DFT results

HSE06 predicts that VPd₂Cu (No. 123) (remark: doubtful) has a Fermi velocity averaged over the Fermi surface of 4.761 10⁵ m/s.

LDA predicts that Ba2PtAl (R3m) (remark: doubtful) has a Fermi velocity averaged over the Fermi surface of 2.603 10⁵ m/s.

HSE12s gives Nb3In (P4/mmm) (remark: doubtful) a Fermi velocity averaged over the Fermi surface of 3.521 10⁵ m/s.

r2SCAN predicts that LuLaO₂ (No. 166) (remark: doubtful) has a Fermi velocity averaged over the Fermi surface of 4.704 10⁵ m/s.

PBEsol predicts that CaY2Ru (P4/mmm) (remark: doubtful) has a Fermi velocity averaged over the Fermi surface of 2.596 10⁵ m/s.

LDA gives ScNi2Zn (P4/mmm) (remark: doubtful) a Fermi velocity averaged over the Fermi surface of 4.158 10⁵ m/s.

TASK gives TaNbWRu (No. 216) a Fermi velocity averaged over the Fermi surface of 4.097 10⁵ m/s.

optB88-vdW gives AsP (P2/m) (remark: doubtful) a Fermi velocity averaged over the Fermi surface of 4.803 10⁵ m/s.

r2SCAN predicts that In3Te (P4/mmm) has a Fermi velocity averaged over the Fermi surface of 9.453 10⁵ m/s.

v2-sregTM predicts that Mn3Ir (Pm-3m) (remark: doubtful) has a Fermi velocity averaged over the Fermi surface of 3.863 10⁵ m/s.

HSE06 gives IrRh (No. 59) (remark: doubtful) a Fermi velocity averaged over the Fermi surface of 5.903 10⁵ m/s.

PBEsol gives SrLa₂Ag (No. 99) (remark: doubtful) a Fermi velocity averaged over the Fermi surface of 2.369 10⁵ m/s.